First-principles data

compound & symmetry & case & theory & remark & result \\
\hline
amorphous In-Ga-Zn-O (In:Ga:Zn = 5:1:3) & - & O atom (bonded to 1 In, 1 Ga and 2 Zn; 3.17 Å from the defect) at an O vacancy (charge 0; the missing O was bonded to 2 In and 2 Zn; nearest metals Zn at 1.6 Å, Zn at 1.7 Å, In at 2.0 Å, In at 2.3 Å and Ga at 3.3 Å) & HSE06 on r2SCAN geometries & such values missed their lab check; a learned potential made the glass; the structure isn't a minimum in HSE06 & ¹⁷O NMR quadrupolar coupling parameter C_Q -2.11 MHz \\
Ru$_2$Al$_3$ & No. 139 & Mo atom occupying an Al lattice site (Mo$_\text{Al}$), lowest of the nonequivalent sites, elemental-reference or zero-vacancy-energy bounds for the rich limits, equilibrium with other compounds disregarded & r²SCAN & not checked against measurements & solution energy of Mo under Ru-rich conditions, relative to bulk Mo -0.09 eV; solution energy of Mo under Al-rich conditions, relative to bulk Mo 1.19 eV \\
molybdenum & No. 229 & (100) cleavage through a layer of substitutional W on Mo sites, 2.52 W atoms/nm² (1 per 4 primitive surface cells), charge-neutral supercell, cleaved between atomic layers 1.58 Å apart & r²SCAN & r2SCAN probably overstates the clean faces' magnetism & maximum atomic moment m$_{max}$ at a rigid cleavage opening of 2.2 Å 0.65 μ_B; largest magnetic moment on any atom after complete rigid separation 0.81 μ_B \\
aluminum nitride & - & O atom occupying a N lattice site next to a Zr atom occupying an Al lattice site (O$_\text{N}$–Zr$_\text{Al}$), charge -2, C1 symmetry, atom: the defect's O, with 3 Al and 1 Zr as neighbours & HSE06 at r2SCAN's lattice & - & ω$_E$ (stiffest axis, all other atoms clamped) 675 cm⁻¹ \\
(111) SrF$_2$ surface & - & ligand transfer F* + AlCl(CH3)2 → CH3* + AlFCl(CH3), which hands CH3 to a top Sr atom (originally bonded to 7 F), surface unit cell of 1.29 nm² & RPBE//r2SCAN+rVV10 & not checked against measurements & binding energy of the reactant on the surface before reaction (negative if bound) -0.79 eV; E$_{rxn}$, isolated reactants to isolated products 1.33 eV; reaction energy with products still adsorbed, relative to the separated reactants 0.33 eV; desorption energy of the product molecule 1.00 eV \\
surface-hydroxylated anatase TiO$_2$(001) (4.7 OH_t/nm²) & - & C atom (in C6H15O3Ti; bonded to 3 H and C; one of 3 alike) of the adsorbed product of the step O-H* + Ti(OEt)4 → O-Ti(OEt)3* + EtOH, areal coverage of 0.78 per square nanometer & HSE06 ΔSCF on r2SCAN+rVV10 geometries & its lab check passed, but had no case like this; the real surface's full reconstruction is left out; the product may have lower forms & binding energy E$_b$ of the carbon 1s level with respect to the vacuum level of the surface without adsorbates (calibrated to one measured line) 290.28 eV \\
(0001) face of wurtzite-structure ZnO after hydroxylation, carrying 5.6 OH bridges per nm² & - & surface O atom (bonded to H and Zn, and to Zn of the adsorbate; donating an H bond to O; 0.6 Å above the adsorbate-free surface's top heavy atom; one of 2 alike) beside reacted ZnEt2 (split into C2H5Zn (on O) and C2H5 (on Zn)), areal coverage of 0.92 per square nanometer & PBEsol ΔSCF on r2SCAN+rVV10 geometries & its lab check passed, but had no case like this; the slab has an unscreened polarization field; the slab's own field lowers the top's lines by roughly 0.2 eV against the substrate's; other products may be lower & binding energy E$_b$ of the oxygen 1s level with respect to the vacuum level of the surface without adsorbates (calibrated to one measured line) 534.47 eV; O 1s relative binding energy (substrate line set to zero) 0.95 eV \\
amorphous Ga-Zn-O with Ga:Zn = 2:1 & - & O atom (bonded to 3 Ga; 3.03 Å from the defect) at interstitial H (charge -1; as H on metal; nearest metals Ga at 1.6 Å, Zn at 2.5 Å, Zn at 3.0 Å, Zn at 3.1 Å and Zn at 3.2 Å) & LAK on r2SCAN geometries & such values missed their lab check; a learned potential made the glass; usually not the lowest form at this charge & ¹⁷O NMR quadrupolar coupling parameter C_Q 3.89 MHz \\
low-cristobalite SiO$_2$(101) (single-silanol coverage: 4.9 nm⁻²) & - & band of the O-H stretch of hydrogen-bonded OH bonded to Hf and Si (one mode per cell) at the reacting site before the step O-HfI3* + H → O-HfI2* + HI (earlier: HfI4 binds at O-H and loses I as HI), 1.6 nm² supercell & rev-vdW-DF2 & such values missed their lab check in r2SCAN+rVV10 & ω$_{harm}$ 3341 cm⁻¹ \\
substrate-free film of 4 cation layers cut parallel to (110) from crystalline GeO$_2$ of the α-PbO$_2$ structure type (Pbcn) & - & 2 adsorbed HF per face per 33 Å² surface unit cell, indices based on a 4.3 × 5.3 × 4.8 Å unit cell & r2SCAN+rVV10 & not checked against measurements & avg. bond length (cation layer no. 1 from the surface, top/bottom avg.) 1.878 Å; avg. bond length (cation layer no. 2 from the surface, top/bottom avg.) 1.890 Å \\
aqueous conversion of [Sn(C3H2O4)2]²⁻ (seesaw, singlet, ligand bound by 4 carboxyl O) to [Sn(C3H2O4)2(H2O)]²⁻ (seesaw, singlet, ligand bound by 3 carboxyl O) & - & balanced by liquid water; ligand, in any protonation state: malonate & r2SCAN-D4/SMD//B3LYP-D4 with no outer waters & not checked against measurements & ΔG⦵ at 25 °C 22.6 kJ/mol \\
Ge(001)-(2×1):H surface, apart from the reacting sites & - & reaction B(C2H5)2* → BH(C2H5)* + C2H4(g) (β-hydride elimination; the group's β H atom goes to the B atom that bore the alkyl) at the two atoms of one dimer (Ge-B(C2H5)2 and Ge-H), surface cell area 2.56 nm² & r2SCAN+rVV10 & - & zero-point energy correction to the reaction energy to the separated products -0.20 eV \\
SiH$_3$CH$_3$* splitting into CH$_3$* and SiH$_3$* on the (112) facet of tetragonal WSi$_2$, Si-terminated, with 14.5 Si per nm² preadsorbed & - & 1.24 nm² surface supercell & harmonic transition-state theory on RPBE//rev-vdW-DF2 & the surface itself rearranges; the layer rearranges into a lower form than its reference; the search may have missed a lower arrangement of the layer & log10 of the reactive sticking coefficient at 300 °C -19.6 \\
zirconium silicate & No. 141 & P atom occupying an O lattice site (P$_\text{O}$), μ$_i$ = μ$_i$(pure element) for every species & HSE & not checked against measurements & defect formation energy at mid-gap 8.31 eV; defect charge state q (E$_F$ at midgap) 1 e; defect formation energy at the valence band maximum (q = +5) -5.98 eV; defect formation energy at the valence band maximum (q = +3) -0.65 eV; defect formation energy at the valence band maximum (q = +1) 5.08 eV; defect formation energy at the valence band maximum (q = 0) 8.59 eV \\
gallium nitride & - & Os atom occupying a Ga lattice site (Os$_\text{Ga}$), net charge +3, S = 1 spin state, roughly trigonal (C_3v) & PBEsol on HSE06 geometries & - & combined contribution of all gallium atoms to the net spin magnetisation 0.21 electrons; combined contribution of all nitrogen atoms to the net spin magnetisation 0.81 electrons; combined contribution of all osmium atoms to the net spin magnetisation 0.97 electrons \\
3C-SiC & F-43m & In on C's site, charge +1, 2 unpaired electrons, no free-carrier scattering, 1e20 defects/cm³ & HSE06 (partly with r2SCAN force constants) + T-matrix and Boltzmann transport & the same calculation in r2SCAN missed its lab check on dopants that give free carriers; the defect's scattering is probably a little low; leaves out scattering by the defect's spin or reorientation; may not be converged in the phonon mesh; rough, as its electronic state depends on the k-points & suppression of the phonon thermal conductivity at 300 K 74 %; 1/κ$_{defective}$ − 1/κ$_{pristine}$ at 300 K 5.3 m K/kW \\
indium arsenide & - & Bi atom occupying an As lattice site (Bi$_\text{As}$), neutral charge state & HSE & - & Bi-In bond length (4 nearest In atoms) 2.81 Å; stretching force constant between bismuth and each of its 4 nearest indium atoms 5.8 eV/Å² \\
an extra Ti atom in amorphous HfSiO4 & - & charge 0, mean over cells' lowest sites & r2SCAN+rVV10 on r2SCAN geometries & not checked against measurements; a learned potential made the glass & E$_{sol}$ vs. bulk Ti 0.47 eV; insertion energy relative to an isolated Ti atom -4.40 eV \\
Si on C's site near the interface of nitrided SiO2 on the polar faces of 4H-SiC & - & 5.8 Å into the 4H-SiC from interface 2, the C face, (000-1), of 4H-SiC against nitrided SiO2, at a site bonded to 4 Si & HSE & one site in one model; this method missed its lab check & ε$_{vert}$(+1 → 0) − E$_{VBM}$ of 4H-SiC 0.71 eV; lattice relaxation energy following the vertical +1 → 0 transition 0.38 eV; ε$_{vert}$(0 → +1) − E$_{VBM}$ of 4H-SiC 0.03 eV; lattice relaxation energy following the vertical 0 → +1 transition 0.30 eV; mass-weighted displacement ΔQ between charge states +1 and 0 0.9 amu^½ Å \\
cobalt replacing aluminum at a Σ9 (221)/[1-10] symmetrical tilt grain boundary in NiAl with the CsCl structure & - & solute coverage 1.35 atoms/nm² & r2SCAN + Landauer transport & this method missed its lab check on pure metals' clean boundaries; a lower structure may exist; what a magnetic solute adds depends strongly on the functional; may not be converged & spin-up specific resistance 2.21 fΩ m²; specific resistance of the spin-down channel 2.58 fΩ m² \\
initially bare NiSi(010), in the setting Pnma, whose b is the shortest axis, after adsorbing 28.3 O per nm² & - & removal of one surface atom as Ni(g), 1.13 nm² cell & rev-vdW-DF2//r2SCAN+rVV10 & not checked against measurements; a rebuilt layer, which a real surface needn't reach; an upper bound; r2SCAN+rVV10's magnetism here may be an artefact; the starting surface has a lower form & energy of removal at the most favourable site found, using surface ligands where any are needed 5.00 eV \\
two-layer SnSSe on ZrSe$_2$ heterostructure in the AbC AcB stacking, with Se-Sn-S sequence from the bottom in the top layer & - & stacking listed bottom to top, anions in uppercase, layers strained to a common in-plane lattice constant & LDA & not checked against measurements & perpendicular distance between facing atomic planes of neighbouring layers 2.820 Å; Δφ (electrostatic potential in vacuum, above minus below) -170.2 mV; rigid-layer shear (C) mode frequency 19.2 cm⁻¹; LB mode frequency (rigid-layer approximation) 36.3 cm⁻¹ \\
glassy Y$_2$Si$_2$O$_7$ & - & reaction Si-O + NH3 → Si-NH2 + H-O of one molecule with one Si-O bond, one scissile bond (1.61 Å, chosen for a low TS), attacked Si center bound to 4 O, leaving-group O to 1 Si and 2 Y at 120° and 130° to the scissile bond & rev-vdW-DF2 on r2SCAN+rVV10 geometries & not checked against measurements; a learned potential made the glass; other bonds change too; the search is unsure in glasses with a metal & reactant complex energy with respect to the isolated molecule and the empty glass -0.60 eV \\
Al$_3$Hf & No. 139 & freestanding 0.79-nm-diameter nanowire oriented along the [110] direction, D0₂₂ structure, 16 atoms per repeat, Al$_{12}$Hf$_4$, 300 K, current along the wire axis & PBEsol + non-self-consistent spin-orbit coupling on rescaled r2SCAN geometries & not checked against measurements; run without spin, though it may be magnetic & G$_{ball}$ (ΔE$_F$ = -0.2 eV) 3.33 G₀; G$_{ball}$ (ΔE$_F$ = -0.1 eV) 2.90 G₀; G$_{ball}$ (ΔE$_F$ = +0.1 eV) 2.24 G₀; G$_{ball}$ (ΔE$_F$ = +0.2 eV) 2.52 G₀ \\